First-principles data

rev-vdW-DF2 predicts that HCOOH adsorbed on Rh(111) precovered with 9.9 F per nm² (1.01 nm² cell) has a q$_{ads}$ (Bader) of 0.19 e, a work function change upon adsorption, ΔΦ of -0.79 eV and an upper end of the adsorbate's harmonic vibrational spectrum of 3020 1/cm.
rev-vdW-DF2 predicts that O$_2$ on Ru(10$\bar{1}$5) with 1.2 DMBD nm⁻² preadsorbed (1.69 nm² cell, dmbd: 2,3-dimethylbutadiene) (remark: an adsorbed state may be short-lived; it may split as it lands) has a q$_{ads}$ (Bader) of -0.85 e, a work function change upon adsorption, ΔΦ of 0.21 eV and an upper end of the adsorbate's harmonic vibrational spectrum of 601 1/cm.
rev-vdW-DF2 predicts that CHC(CF3)(O)O adsorbed on Ir(100) has a q$_{ads}$ (Bader) of -1.09 e, a ΔΦ (after minus before adsorption) at one adsorbate per 1.19 nm² of 0.28 eV and an upper end of the adsorbate's harmonic vibrational spectrum of 3021 1/cm.